{"compound": "Sc2ZrIn", "system": "(100) film, about 13 Å thick ({110} on the underlying tetragonal axes), with Er for the outermost Sc", "method": "DFT (PBEsol)", "remark": "doubtful", "largest on-site spin moment [μB]": 2.358}
{"compound": "PdCuSn2", "space_group": "P-3m1", "method": "r2SCAN meta-GGA", "enthalpy of formation [eV atom⁻¹]": -0.25}
{"compound": "(100)-oriented Ba2Y2Bi2S surface", "space_group": "I4/mmm", "system": "5.2 Å thick layer", "method": "HSE12s", "average DOS within approximately ±0.2 eV of the Fermi level [states/eV per atom]": 1.226}
{"compound": "Sn2Si5C4Ge3", "space_group": "Cm", "method": "r2SCAN meta-GGA", "enthalpy of formation [eV atom⁻¹]": 0.34}